First-principles data

Crystal & Case & Functional & Remark & Result \\
\hline
a-SiO2 (4.1 OH/nm²) & reaction O-H* + Hf(OiPr)4 → O-Hf(OiPr)3* + iPrOH (Hf(OiPr)4 = tetraisopropoxohafnium) at a full inhibitor layer of (dimethylamino)trimethylsilane (bound by SiMe3(NMe2) + H* → SiC3H9* + C2H7N; 2.8 per nm²), 1.45 nm² supercell, gas pressure 10 Pa & transition-state theory on optB88-vdW//r²SCAN+rVV10 & not checked against measurements; one patch of a glass that a learned potential made; the slab has a lower form; with estimated vibrations & log10(r_net / s⁻¹) per site at 150 °C, competing reactions neglected -8.4; log10(r_net / s⁻¹) per site at 250 °C, competing reactions neglected -8.0; log10(r_net / s⁻¹) per site at 350 °C, competing reactions neglected -7.8 \\
amorphous Si3N4 with 4.3 NH2 and 4.3 NH per nm² & reaction NH2* + BuNH2 → C4H10N* + NH3 (BuNH2 = butylamine), 1.16 nm² cell, gas at 10 Pa & transition-state theory on ωB97M-V//r²SCAN+rVV10 & r2SCAN+rVV10 missed its lab check on sticking probabilities; a higher saddle may lie on the way; its edge-sharing tetrahedra may be unusually reactive; one patch of a glass that a learned potential made; the slab has a lower form; with estimated vibrations & log10(r_net / s⁻¹) per site at 150 °C, competing reactions neglected -13.7; log10(r_net / s⁻¹) per site at 250 °C, competing reactions neglected -11.3; log10(r_net / s⁻¹) per site at 350 °C, competing reactions neglected -9.6; log10(r_net / s⁻¹) per site at 450 °C, competing reactions neglected -8.4 \\
bare (0001) face of ruthenium & reaction Ti(NMe2)4 → C8H23N4Ti* + H* (by C-H scission; Ti(NMe2)4 = tetrakis(dimethylamido)titanium) at a full inhibitor layer of (dimethylamino)trimethylsilane (bound by SiMe3(NMe2) → SiC5H14N* + ½ H2; 1.9 per nm²), 1.57 nm² supercell, gas pressure 10 Pa & transition-state theory on optB88-vdW//r²SCAN+rVV10 & not checked against measurements; assumes that the H is carried off; the inhibitors move aside, over an unknown barrier; with estimated vibrations & log10(r_net / s⁻¹) per site at 150 °C, competing reactions neglected -12.8; log10(r_net / s⁻¹) per site at 250 °C, competing reactions neglected -11.7; log10(r_net / s⁻¹) per site at 350 °C, competing reactions neglected -10.9 \\